DFT results

We ran PBE on the (101) surface of InTe (I4/mcm) (5.4 Å film) (remark: doubtful: it includes the strain energy of another functional's geometry) and found that its surface energy is 0.13 J/m2.